Simulation summary

clean hexagonal La2O3(0001), ordered monolayer of the alcohol C10H5F17O (R-OH → RO* + H*, R = 1H,1H,2H,2H-perfluorodecyl, H* on a surface anion), coverage 3.74 molecules nm⁻², 2 per surface cell by BEEF-vdW on rev-vdW-DF2 geometries (remark: not checked against measurements; includes a rearrangement of the surface) -> reaction energy per molecule relative to the uncoated surface and gas-phase molecules (negative = favorable) -1.77 eV
SiGe (F-43m) with S replacing 1.56% of the Ge atoms (3.7×10²⁰ cm⁻³), ordered alloy, periodic neutral dopants on -43m-symmetry sites, pristine r2SCAN cell by DFT-r2SCAN (remark: not checked against measurements; another form is close in energy, and other methods may prefer it) -> mean S nearest-neighbour bond length 2.473 Å, displacement of the S atom from its ideal lattice site 0.00 Å, average nearest-neighbor distance of the replaced atom in the undoped crystal 2.402 Å, average linear lattice expansion if the cell were free to relax -0.013 %, solute lattice expansion coefficient (linear strain per solute number density) -0.37 Å³, calculated ΔE_g from dopant-induced strain only -0.001 eV
Al3Hf (I4/mmm, No. 139), freestanding 0.23-nm-thick (112)-oriented thin film, D0₂₂ (tI8) structure, 1 atomic layer by RPBE on rescaled r2SCAN geometries (remark: this method missed its lab check on elements' work functions; the relaxation wasn't fully converged) -> Φ 3.98 eV
amorphous In-Ga oxide (In:Ga = 2:1), O atom (bonded to 3 In and 1 Ga at 1.90 to 2.26 Å), defect-free, quenched sample 4 by LAK on r2SCAN geometries (remark: such values missed their lab check; a learned potential made the glass) -> ¹⁷O quadrupole coupling constant (C_Q) -3.07 MHz
N2 as a molecular interstitial in an amorphous InGaZnO4 model obtained by cooling at 3 K ps⁻¹, relative to N2 gas with E_F at the conduction band minimum, for a void-adjacent site whose q = 0 configuration is molecular N2 with neither N metal-bound by HISS (remark: a learned potential made the glass; not checked against measurements; without dispersion; one site in one model; includes a lasting rearrangement of the glass) -> energy required to form the defect in charge state 0 1.35 eV
amorphous In-Ga-Zn oxide (In:Ga:Zn = 2:3:1), Ga atom (bonded to 4 O; 2.75 Å from the defect) at an O vacancy with one H 5.5 Å away (charge +1; as H on metal; the missing O was bonded to 1 In and 2 Ga; the metals nearest to the vacant site are Ga at 1.8 Å, Ga at 2.1 Å, In at 2.3 Å, Ga at 2.8 Å and Ga at 3.3 Å) by DFT-r2SCAN (remark: not checked against measurements; a learned potential made the glass; without the cell's charged background, about 0.2 eV higher per unit of positive charge; with the core hole its sign may differ) -> initial-state Ga 1s core-level binding energy shift relative to the Ga average in the defect-free film 0.17 eV, Ga 1s binding energy shift without final-state effects, relative to the same atom in the absence of the defect 0.28 eV
Si–C bond cleavage in the low-k organosilicate cluster model Si(OH)F2–CH3 by F⁻ with NH4⁺ in aqueous solution, associative reaction path, 1 M etchant as a preformed complex, 3 added explicit waters by ωB97M-V/SMD//B3LYP-D4 (remark: this method missed its lab check) -> gas-phase electronic component of the free-energy barrier at 25 °C 122.3 kJ/mol, continuum solvation contribution to the Gibbs energy of activation at 25 °C -31.2 kJ/mol, ΔZPE term of the free-energy barrier ΔG‡ at 25 °C 2.6 kJ/mol, thermal enthalpy term ΔH‡_therm of the Gibbs energy of activation at 25 °C -2.9 kJ/mol, −TΔ‡S (25 °C) 59.1 kJ/mol
β-ZrF4(100) slab with one ZrF4 unit added, reaction Zr(OiPr)3* + F* → ZrF(OiPr)3(g) at the added Zr atom (originally bonded to 6 F), A = 1.54 nm² per surface cell by ωB97M-V//r2SCAN+rVV10 (remark: not checked against measurements) -> energy required for desorption of the etch product 2.86 eV
nitrogen vacancy near the Al2O3/GaN(0001) interface, 0.9 Å deep in GaN, interface 2, N-face (000-1) GaN/Al2O3 by TASK (remark: one site in one model; a metastable level in HSE06; a lower state of another sort isn't counted; the same calculation in HSE06 missed its lab check) -> defect transition level (+3/+2) above E_V of GaN 0.35 eV
HfO2/Si(001) interface, Hf atom (bonded to 6 O at 1.98 to 2.21 Å; 2.1 Å from the defect's centre; 6.8 Å into the amorphous HfO2 from the interface) at an O vacancy (charge +2; 6.6 Å into the amorphous HfO2 from the interface) in a stack by DFT-HSE06 (remark: one small model of the interface) -> ground-state IAO charge of Hf 1.56 e
amorphous InGaZnO_x (In/Ga/Zn molar ratio 3/2/1), O atom (bonded to 1 In, 1 Ga and 1 Zn; 3.02 Å from the defect) at interstitial H (charge +1; as a hydroxyl; nearest metals Ga at 2.4 Å, Ga at 2.6 Å, Ga at 2.6 Å, In at 2.6 Å and In at 2.9 Å) by HSE06 on r2SCAN geometries (remark: such values missed their lab check; a learned potential made the glass) -> ¹⁷O quadrupole coupling constant (C_Q) 6.74 MHz
reaction in water of the OH⁻ anion with the silicon nitride model compound Si(NH2)2(OH)-NHSiH3 to break the Si–N bond, associative pathway, 6 additional explicit waters, etchant concentration 1 mol/L by ωB97M-V/C-PCM//B3LYP-D4 (remark: this method missed its lab check) -> Gibbs free energy of the reactant complex relative to the separated reactants at 25 °C 9.4 kJ/mol, ΔG‡(TS1) vs. separated reactants (Si–O formation + H transfer, 25 °C) 59.2 kJ/mol, Gibbs energy change from the separated reactants to the first intermediate (adduct) at 25 °C 29.7 kJ/mol, G_rel of the 2nd TS (H transfer, 25 °C, reference: reactants at infinite separation) 52.6 kJ/mol, ΔG(separated reactants → adduct Int2) at 25 °C 13.9 kJ/mol, relative Gibbs energy of intermediate 3 (adduct, 25 °C, separated reactants = 0) 3.2 kJ/mol
the gas-phase abstraction Ga(C2H5)3 + CF3 → Ga(C2H4)(C2H5)2 + CHF3 by PBE0-D3(BJ)//ωB97X-D3(BJ) -> 298 K reaction enthalpy -65.9 kJ/mol
α-Al2O3(0001) (hydroxylated, bridging OH: 15.3 nm⁻²), band of the symmetric C-H stretch of CH3 bonded to Si (3 modes per cell) at the reacting site before the step O-SiMe3* + ZnEt2 → O-ZnEt* + SiMe3Et (earlier: SiMe3(NMe2) binds at O-H and loses NMe2 as HNMe2), A_cell = 1.4 nm² by r2SCAN+rVV10 -> d_avg of the bonds involved in the stretching mode 1.095 Å, longitudinal Cartesian force constant between the bonded atoms 29.8 eV/Å²
Sc(Me-amd)3 adsorbed on Al/Sc-terminated Al3Sc(111) precovered with 2.0 Me-amd per nm², 2.03 nm² cell, Me-amd: N,N'-dimethylacetamidinate by r2SCAN+rVV10//rev-vdW-DF2 (remark: the same calculation in rev-vdW-DF2 missed its lab check on clean surfaces) -> adsorption energy, with more negative values meaning stronger binding -0.84 eV
thermal ALD of TiSi2 on Si-terminated C49-TiSi2(021) (axes a < c < b) from TiF4, then Si2Cl6, then H2, doses: 10 Pa for 2 s then 100 Pa for 10 s then 100 Pa for 10 s, with 5 s purges by a mean-field microkinetic model on RPBE//rev-vdW-DF2 (worse than guessing on published processes) (remark: this model missed its lab check; some by-products' volatility is assumed; no growth of TiSi2; that may be false, as this functional puts deposition too far uphill) -> net growth per cycle of silicon at a deposition temperature of 100 °C 0.00 atoms/nm², net growth per cycle of titanium at a deposition temperature of 100 °C 0.00 atoms/nm², net growth per cycle of silicon at a deposition temperature of 200 °C 0.00 atoms/nm², net growth per cycle of titanium at a deposition temperature of 200 °C 0.00 atoms/nm², net growth per cycle of silicon at a deposition temperature of 300 °C 0.00 atoms/nm², net growth per cycle of titanium at a deposition temperature of 300 °C 0.00 atoms/nm²
a-GaZnO (Ga:Zn = 1:1), O atom (bonded to 3 Ga; 2.82 Å from the defect) at interstitial H (charge -1; as a hydroxyl; nearest metals Zn at 2.4 Å, Zn at 2.5 Å, Ga at 2.6 Å, Zn at 2.7 Å and Ga at 2.9 Å) by LAK on r2SCAN geometries (remark: such values missed their lab check; a learned potential made the glass; metals trap two of the electrons) -> ¹⁷O quadrupole coupling constant (C_Q) 5.47 MHz
rutile SnO2 (P4_2/mnm, No. 136), fluorine substitutional on oxygen next to a nitrogen substitutional on oxygen, charge +1, spin 1/2, about C2v symmetry, nucleus: Sn with 5 O at 2.03 to 2.07 Å and 1 N at 2.15 Å, 2.15 Å from the atom with the most spin by DFT-HSE06 -> Voronoi spin population of the atom -0.005 electrons, spin-up minus spin-down s occupation in the atom's PAW sphere -0.005 electrons, p-projected spin magnetization within the atom's PAW sphere -0.008 electrons, f-orbital spin population in the atom's PAW sphere 0.003 electrons
F-covered monoclinic HfO2(-111), 18.3 F atoms/nm², reaction Hf* + F* + SiCl4(g) → HfCl* + SiFCl3(g) at a top Hf atom (originally bonded to 6 F; already out on the surface, 6.3 Å from its lattice site), after surface restructuring, in a cell of 1.31 nm² by HSE06-D3(BJ)//r2SCAN+rVV10 (remark: not checked against measurements; the surface has many rebuilt forms, and lower ones may exist; the surface is metastable, as it has a lower form) -> ΔE_uptake of the ligand -0.31 eV
Ru substituting for Al at the coincidence interface of Al-terminated θ-CuAl2(001) with Ti(0001), substitutional Al site, distance to interface 1.3 Å, area per solute atom 1.08 nm², surface unit cell ratio 3:15, rotation angle 15°, Ti strain 0.1% and -3.6% by DFT-r2SCAN (remark: not checked against measurements; an idealized interface, with no sites tried inside the Ti; the partner has distorted; the host has moments that may be an artifact; the interface was relaxed in a higher electronic state) -> E_seg vs. substitutional solute in bulk CuAl2 (E_seg < 0: segregation favored) -1.17 eV
bare monoclinic HfO2(001), surface Hf atom (bonded to 6 O, and to F of the adsorbate; 1.2 Å below the adsorbate-free surface's top heavy atom) beside intact adsorbed BF3, coverage 0.95 per nm² by r2SCAN on r2SCAN+rVV10 geometries (remark: the surface is metastable, as it has a lower form; partly dissociated, with a bond stretched by over 18%; at best metastable, as a reacted form is lower; a bond of the surface opens) -> ground-state q_Bader(Hf) 2.64 e, final-state Bader charge of Hf, including the core-hole charge 2.79 e
a-InZnO (In:Zn = 5:1), In atom (bonded to 6 O; 3.35 Å from the defect) at an O vacancy holding two H (charge 0; as two H on metals; the missing O was bonded to 3 In; nearest metals In at 2.0 Å, In at 2.3 Å, In at 2.5 Å, Zn at 2.9 Å and In at 3.4 Å) by HSE06 on r2SCAN geometries (remark: such values missed their lab check, which had only other elements; a learned potential made the glass) -> QCC C_Q for In-115 -169 MHz
rock salt ZrN (Fm-3m, No. 225), hafnium substitutional on zirconium by DFT-r2SCAN (remark: not checked against measurements) -> diagonal component of the isotropic elastic dipole tensor, P_11 = P_22 = P_33 (positive for lattice expansion) -1.5 eV
clean Cu(100), ordered monolayer of the phosphonic acid C11H23O3P (R-PO(OH)2 → RPO3H* + ½ H2, R = undec-10-enyl), coverage 5.26 molecules nm⁻², 2 per surface cell by optB88-vdW on rev-vdW-DF2 geometries (remark: not checked against measurements; a proton has passed between the heads, so the equation gives their average form) -> reaction energy per molecule relative to the uncoated surface and gas-phase molecules (negative = favorable) -2.97 eV